Simulation summary

| formula | space group | method | net magnetization [μ_B/atom] |
|---|---|---|---|
| cubic Tc2MnSi | Fm-3m | r2SCAN meta-GGA | 0.00 |
| LiCoO2 | R3m | r2SCAN+U | 0.00 |
| LuMgNiIn4 | P4/mmm | r2SCAN meta-GGA | 0.00 |
| trigonal Li6Cu8Al15 | P-3m1 | r2SCAN meta-GGA | 0.00 |
| trigonal Gd2SnO2Cl4 | P-3m1 | r2SCAN+rVV10 | 0.00 |
| tetragonal CsLiCaS2 | I-4m2 | r2SCAN meta-GGA | 0.00 |
| BaCuSi | P-6m2 | DFT (PBEsol) | 0.00 |
| rhombohedral La2AlCl | R-3m | r2SCAN+rVV10 | 0.00 |
| tetragonal TiNb2Au2 | I4mm | r2SCAN meta-GGA | 0.00 |
| Ca2Ti2P2H | I4/mmm | r2SCAN+rVV10 | 0.00 |
| CaYTc4 | F-43m | DFT (PBE) | 0.00 |
| tetragonal Rb2UZrO6 | P4/mmm | r2SCAN meta-GGA | 0.00 |